DFT results

Calculations on cyclo[CH(SiH)CHCHCHCH](ad) → C5H5(ad) + SiH(ad) on MoSi2(112) (tetragonal, Si-terminated, C5H5 = cyclopentadienyl) with rev-vdW-DF2 (remark: not checked against measurements; the surface itself rearranges) yield a reaction energy for separately adsorbed reactants and products of 0.24 eV. Calculations on SiF2I* → SiFI* + F* on the Si-terminated C54-TiSi2(111) surface with RPBE//rev-vdW-DF2 (remark: not checked against measurements) yield a reaction energy for separately adsorbed reactants and products of 0.33 eV. With optB88-vdW//rev-vdW-DF2, we obtain for the elementary step CH3CCHCCH* + O* → CH2CCHCCH* + OH* on Mo(321) (remark: not checked against measurements) a reaction energy for separately adsorbed reactants and products of 0.60 eV. With rev-vdW-DF2//r2SCAN+rVV10, we obtain for the reaction C5H15N2Si* + H* → CH4 + C4H12N2Si* at a full inhibitor layer of tris(dimethylamino)(methyl)silane (bound by SiMe(NMe2)3 + H* → SiC5H15N2* + C2H7N; 1.4 per nm²) on a-SiO2 with an OH site density of 4.1 sites/nm² (1.45 nm² cell) (remark: r2SCAN+rVV10 missed its lab check on layers' densities and losses; one patch of a glass that a learned potential made; the slab has a lower form) a ΔE_rxn to the adsorbed products of -0.27 eV, a reaction energy ΔE, products fully separated of -0.11 eV and a gaseous product desorption energy of 0.15 eV. With r2SCAN+rVV10, we obtain for the reaction Y-O + H2O → Y-OH + H-O of one molecule with one Y-O bond in amorphous Y2Si2O7 (at one 2.26 Å bond picked for a low product, with the attacked Y bonded to 8 O, and the leaving O to 1 Si and 2 Y at angles of 98° and 141° to the bond) (remark: this method missed its lab check on reaction energies; a learned potential made the glass; other bonds change too; the search is unsure in glasses with a metal; the attacked bond doesn't fully break) a ΔrE relative to the infinitely separated molecule and glass, negative if exoergic of -1.73 eV. Calculations on the elementary step CH3OH* → CH3* + OH* on TiN(100) with mixed N/Ti termination with RPBE//rev-vdW-DF2 (remark: not checked against measurements) yield a reaction energy for separately adsorbed reactants and products of -0.90 eV. With optB88-vdW//rev-vdW-DF2, we obtain for the elementary step CH3C(C)CH2* → CH2CC* + CH3* on the Mo/N termination of β-Mo2N(001) (remark: not checked against measurements; the program warned about an electronic state) a reaction energy for separately adsorbed reactants and products of 0.01 eV. Calculations on AlH3(ads) → AlH2(ads) + H(ads) on Al-terminated θ-phase CuAl2(001) with RPBE//rev-vdW-DF2 (remark: this method puts whole depositions too far uphill) yield a reaction energy for separately adsorbed reactants and products of 0.13 eV. With rev-vdW-DF2 on r2SCAN+rVV10 geometries, we obtain for the reaction Si-N + HCl → Si-Cl + H-N of one molecule with one Si-N bond in hydrogenated amorphous silicon carbon nitride (SiCN:H) with 39 at.% H (model composition Si36N22C28H54) (at one 1.77 Å bond picked for a low transition state, with the attacked Si bonded to 2 N and 2 C, and the leaving N to 1 H and 2 Si at angles of 116° and 118° to the bond) (remark: the same calculation in r2SCAN+rVV10 missed its lab check on reaction energies; the glass is a bond-switching model; the molecule falls apart with no barrier; the attacked bond doesn't fully break) a ΔrE relative to the infinitely separated molecule and glass, negative if exoergic of -0.82 eV. Calculations on the elementary step Al(CH2CHCH2)(C2H5)* → Al(CH2CHCH2)* + C2H5* on IrAl(110) with mixed Al/Ir termination with optB88-vdW//rev-vdW-DF2 (remark: this method puts whole depositions too far uphill) yield a reaction energy for separately adsorbed reactants and products of 0.40 eV. With ωB97M-V//r2SCAN+rVV10, we obtain for the reaction [C2H5O]* + Hf(OtBu)4 → OtBu* + [C2H5O]Hf(OtBu)3 (Hf(OtBu)4 = tetrakis(tert-butoxo)hafnium) at a full inhibitor layer of ethanol (bound by EtOH + OH* → C2H5O* + H2O; 5.9 per nm²) on a-HfO2 with an OH site density of 6.7 sites/nm² (1.19 nm² cell) (remark: not checked against measurements; one patch of a glass that a learned potential made; the separated products may be too high) a ΔE, separated reactants → separated products of 0.56 eV. With r2SCAN+rVV10, we obtain for the reaction O-H* + HfCl4 → O-HfCl3* + HCl at a full inhibitor layer of acetylacetone (enol) (bound by Hacac + OH* → C5H7O2* + H2O; 3.0 per nm²) on hydroxylated monoclinic ZrO2(-111), with 4.5 bridging OH per nm² (1.33 nm² cell) (remark: not checked against measurements) a ΔE, separated reactants → separated products of -0.98 eV. Calculations on the dissociation of adsorbed BO into adsorbed B and O on Ru(10-15) with RPBE//rev-vdW-DF2 (remark: not checked against measurements) yield a reaction energy for separately adsorbed reactants and products of 0.42 eV. With r2SCAN+rVV10//rev-vdW-DF2, we obtain for CH3NC(a) → CH3N(a) + C(a), RuAl(100), Al termination (remark: not checked against measurements) a reaction energy for separately adsorbed reactants and products of 0.47 eV. With PBE0-D3(BJ) on r2SCAN+rVV10 geometries, we obtain for the reaction Si-O + HF → Si-F + H-O of one molecule with one Si-O bond in amorphous Zn2SiO4 (at one 1.61 Å bond picked as typical, with the attacked Si bonded to 4 O, and the leaving O to 1 Si and 2 Zn at angles of 130° and 139° to the bond) (remark: the same calculation in r2SCAN+rVV10 missed its lab check on reaction energies; a learned potential made the glass; other bonds change too; the search is unsure in glasses with a metal; the molecule splits at another bond first; the attacked bond doesn't fully break) a ΔrE relative to the infinitely separated molecule and glass, negative if exoergic of -0.15 eV. With RPBE//rev-vdW-DF2, we obtain for the bond-breaking step that turns adsorbed CH3CH2CH2CH into adsorbed CH3CH2CH2C plus hydrogen adatom on Al/Rh-terminated RhAl(110) (remark: not checked against measurements) a reaction energy for separately adsorbed reactants and products of -0.21 eV. Calculations on the reaction TiCl4 → TiCl3* + Cl* on a-TiO2 with an OH site density of 4.1 sites/nm² (1.46 nm² cell) with optB88-vdW//r2SCAN+rVV10 (remark: not checked against measurements; one patch of a glass that a learned potential made) yield a final-state energy with products adsorbed, relative to reactants at infinite separation of -1.03 eV. With RPBE//rev-vdW-DF2, we obtain for the reaction CH3CH2CH3* → CH3CH2CH2* + H* on Si-terminated TaSi2(10-12) (remark: not checked against measurements) a reaction energy for separately adsorbed reactants and products of 0.16 eV. Calculations on the reaction O-H* + (O)2HfCl2* → (O)3HfCl* + HCl (later ligand exchange; following O-H* + HfCl4 → O-HfCl3* + HCl and then O-H* + O-HfCl3* → (O)2HfCl2* + HCl; the grafted Hf is bonded to two O and two OH of the surface) on (0001)-oriented α-Al2O3 with a hydroxylated surface, 15.3 bridge-bonded OH per nm² (1.37 nm² cell) with HSE06-D3(BJ)//r2SCAN+rVV10 (remark: not checked against measurements) yield an E_rxn to fully separated products of 1.31 eV, an energy change of reaction to the separated products at the most favorable site identified of 1.23 eV, a ΔE(ads. products), pre-desorption reaction energy of 0.97 eV and a ΔE_des of the gaseous product of 0.33 eV. With rev-vdW-DF2, we obtain for the reaction Al(CH3CH(CH2)CH3)(CH3)* → Al(CH3)* + CH3CH(CH2)CH3* on Al-terminated Al3Ta(110) (remark: this method puts whole depositions too far uphill) a reaction energy for separately adsorbed reactants and products of 0.25 eV. Calculations on the bond-breaking step that turns adsorbed CHNH into adsorbed HCN plus hydrogen adatom on Al/Sc-terminated Al3Sc(111) with optB88-vdW//rev-vdW-DF2 (remark: not checked against measurements) yield a reaction energy for separately adsorbed reactants and products of 0.08 eV. Calculations on the transfer of SiH from adsorbed cyclo[C(CH2CH3)(SiH)CHCHCHCH] to the Si-terminated (111) face of CoSi2 to leave an adsorbed EtCp ligand with RPBE//rev-vdW-DF2 (remark: not checked against measurements) yield a reaction energy for separately adsorbed reactants and products of -0.14 eV. Calculations on acac_ad + NH3_ad → Hacac_ad + NH2_ad on the (111) surface of Ni (Hacac: acetylacetone (enol), acac: acetylacetonate) with RPBE//rev-vdW-DF2 (remark: not checked against measurements) yield a reaction energy for separately adsorbed reactants and products of 0.50 eV. Calculations on the dissociation of adsorbed CH3CH2CH2CH2 into adsorbed CH3CH2CH2CH and H on Ni/Si-terminated NiSi(010) (b < a < c setting) with RPBE//rev-vdW-DF2 (remark: not checked against measurements) yield a reaction energy for separately adsorbed reactants and products of 0.01 eV.